Simulation summary

Stillinger-Weber (force field) gives ordered Zn₀.₇₅Cd₀.₂₅S (space group No. 215) an isotropic shear modulus μ (Hill approximation) of 35.67 GPa, a VRH Young's modulus of 93.94 GPa, a formation energy referenced to the F4̄3m phases of ZnS and CdS of 9.970 meV atom⁻¹, a Poisson's ratio (Hill) of 0.317, a longitudinal wave speed cL in a polycrystal of 5.561 km s⁻¹ and a speed of sound (shear waves, polycrystal) of 2.880 km s⁻¹.
MACE-MPA-0 (machine-learned potential) predicts that Y3NbO7 (space group Cmcm) has an isotropic shear modulus μ (Hill approximation) of 71.62 GPa, a VRH Young's modulus of 182.8 GPa, a max. Γ phonon freq. (computed cell) of 865.5 cm⁻¹, a Poisson's ratio (Hill) of 0.276, a longitudinal wave speed cL in a polycrystal of 6.630 km s⁻¹ and a speed of sound (shear waves, polycrystal) of 3.688 km s⁻¹. Experimentally, Y3NbO7 (Fm-3m) has a Young's modulus of 236 GPa.
MACE-MPA-0 (machine-learned potential) gives ordered AgAlSe₁.₅S₀.₅ (space group No. 5) an isotropic shear modulus μ (Hill approximation) of 16.44 GPa, a VRH Young's modulus of 44.60 GPa, a max. Γ phonon freq. (computed cell) of 386.3 cm⁻¹, a formation energy referenced to the I4̄2d phases of AgAlSe₂ and AgAlS₂ of 6.803 meV atom⁻¹, a Poisson's ratio (Hill) of 0.356 and a longitudinal wave speed cL in a polycrystal of 4.018 km s⁻¹.
PET-OMat-S (machine-learned potential) gives Ta₃GeSi₅ (space group No. 5) an isotropic shear modulus μ (Hill approximation) of 123.8 GPa, a VRH Young's modulus of 300.6 GPa, a Poisson's ratio (Hill) of 0.214, a longitudinal wave speed cL in a polycrystal of 6.046 km s⁻¹, a speed of sound (shear waves, polycrystal) of 3.648 km s⁻¹ and a Debye temperature (elastic) of 487.0 K.
PET-MAD-S 1.6 (machine-learned potential) predicts that MgInAl2Si2 (space group Pmn21) has an isotropic shear modulus μ (Hill approximation) of 18.94 GPa and a VRH Young's modulus of 51.89 GPa.
MACE-MPA-0 (machine-learned potential) predicts that Ta3As2P (space group Imm2) has an isotropic shear modulus μ (Hill approximation) of 124.0 GPa, a VRH Young's modulus of 308.9 GPa, a Poisson's ratio (Hill) of 0.245, a longitudinal wave speed cL in a polycrystal of 5.553 km s⁻¹, a speed of sound (shear waves, polycrystal) of 3.225 km s⁻¹ and a Debye temperature (elastic) of 416.0 K.
PBE gives MgZnO2 (space group Cmmm) an isotropic shear modulus μ (Hill approximation) of 35.89 GPa and a VRH Young's modulus of 97.40 GPa.
MACE-MPA-0 (machine-learned potential) gives MnFeNi₂ (space group No. 119) an isotropic shear modulus μ (Hill approximation) of 86.49 GPa, a VRH Young's modulus of 219.7 GPa, an elastic constant C11 of 247.8 GPa, an elastic constant C12 of 146.4 GPa, an elastic constant C13 of 114.2 GPa and an elastic constant C33 of 203.6 GPa.
PET-OMat-S (machine-learned potential) gives AuCo2NiSn4 (space group P2/m) an isotropic shear modulus μ (Hill approximation) of 38.01 GPa, a VRH Young's modulus of 101.6 GPa, a max. Γ phonon freq. (computed cell) of 241.3 cm⁻¹, a formation energy referenced to the P2/m phases of AuNi₃Sn₄ and AuCo₃Sn₄ of 2.827 meV atom⁻¹, a Poisson's ratio (Hill) of 0.337 and a longitudinal wave speed cL in a polycrystal of 4.044 km s⁻¹.
LDA predicts that ordered In₀.₇₅Ga₀.₂₅Sb (space group No. 215) (remark: doubtful) has an isotropic shear modulus μ (Hill approximation) of 15.89 GPa, a VRH Young's modulus of 42.99 GPa, a max. Γ phonon freq. (computed cell) of 192.5 cm⁻¹, a Poisson's ratio (Hill) of 0.353, an empirically predicted hardness HV of 2.400 GPa and a longitudinal wave speed cL in a polycrystal of 3.466 km s⁻¹.
PBEsol predicts that Sn₃PbS₄ (space group No. 221) has an isotropic shear modulus μ (Hill approximation) of 32.24 GPa, a VRH Young's modulus of 82.49 GPa, an elastic constant C11 of 152.2 GPa, an elastic constant C12 of 17.33 GPa, an elastic constant C44 of 18.69 GPa and a Poisson's ratio (Hill) of 0.279.
PET-OMAD-S (machine-learned potential) gives PtCu₆ (space group No. 12) an isotropic shear modulus μ (Hill approximation) of 48.63 GPa, a VRH Young's modulus of 132.8 GPa, a Poisson's ratio (Hill) of 0.366, a longitudinal wave speed cL in a polycrystal of 4.480 km s⁻¹, a speed of sound (shear waves, polycrystal) of 2.062 km s⁻¹ and a Debye temperature (elastic) of 302.5 K.